Computed values

Formula	System	Method	Remark	Result
hydroxylated (101) face of α-cristobalite SiO2 with 4.9 OH nm⁻² present as single silanols	band of the Si-O stretch of OH bonded to Si (mixed with the bend of OH bonded to Si; motion of the slab's own bonds; the lower in wavenumber of 2 such; one mode per cell) at the reacting site after the step O-HfCl3* + iPrOH → O-HfCl2(OiPr)* + HCl (earlier: HfCl4 binds at O-H and loses Cl as HCl), 1.6 nm² cell	r2SCAN+rVV10	not checked against measurements; the product may have lower forms	infrared intensity I_⊥ (per cell, field perpendicular to the surface plane) 73 km/mol
β-Si3N4(0001) with 6.0 NH2/nm² and 6.0 NH/nm²	band of the antisymmetric N-H stretch of weakly hydrogen-bonded NH2 bonded to Si (one mode per cell) at the reacting site before the step N-H* + SiCl4 → N-SiCl3* + HCl, 1.5 nm² cell	GGA-PBEsol	not checked against measurements; rough, from few k-points	infrared band strength per cell, summed over the two in-plane axes 36 km/mol
2×1-reconstructed (100) face of silicon with one hydrogen atom chemisorbed on every dimer atom	band of the twist of CH2 bonded to C and Si (mixed with the rock of CH3 bonded to C; the higher in wavenumber of 2 such; one mode per cell) at the reacting site after the step Si-H* + Si(nPr)(OMe)3 → Si-Si(nPr)(OMe)2* + MeOH, 1.2 nm² cell	GGA-PBEsol	not checked against measurements; the product may have lower forms	infrared intensity I_⊥ (per cell, field perpendicular to the surface plane) 0.7 km/mol